| Formula | Symmetry | System | Theory | Result |
|---|---|---|---|---|
| SrTiC | P4/nmm | - | DFT-r2SCAN | cell volume per atom 22.3 A^3/atom |
| CrRh2Pt | P4/mmm | double counting: fixed, bands: r2scan, kelvin: 600 | r2SCAN+DMFT at 600 K with a fixed double counting | magnetic-ion character at the poorer band edge in DMFT, set to 0 if gapless or if a wide band determines the gap 0.00 % |